Simulation summary

* bare Cu(111) surface, reaction [C6H6N]* + Ru(EtCp)(dmpd) → dmpd* + [C6H6N]Ru(EtCp) (Ru(EtCp)(dmpd) = (2,4-dimethylpentadienyl)(ethylcyclopentadienyl)ruthenium) at a full inhibitor layer of aniline (bound by aniline → C6H6N* + ½ H2; 5.4 per nm²), 1.48 nm² cell, gas at 10 Pa: transition-state theory on r2SCAN+rVV10 (remark: not checked against measurements; a surface atom is drawn up, over an unknown barrier; from a constrained structure, not a true saddle; with estimated vibrations) log₁₀ of the Arrhenius prefactor for the surface reaction starting from the adsorbed state, in s⁻¹, at 250 °C 13.6, common logarithm of the forward reaction rate coefficient (per second, from the adsorbed state) at 250 °C -25.6
* a-HfO2 slab with 6.7 surface OH per nm², reaction [C7H5O2]* + HfCl4 → Cl* + [C7H5O2]HfCl3* at a full inhibitor layer of benzoic acid (bound by PhCOOH + OH* → C7H5O2* + H2O; 5.0 per nm²), less one molecule per cell,, 1.19 nm² cell, gas at 10 Pa: transition-state theory on r2SCAN+rVV10 (remark: not checked against measurements; an unconfirmed saddle; one patch of a glass that a learned potential made; with estimated vibrations) log₁₀ of the Arrhenius prefactor for the surface reaction starting from the adsorbed state, in s⁻¹, at 250 °C 12.1, common logarithm of the forward reaction rate coefficient (per second, from the adsorbed state) at 250 °C 8.0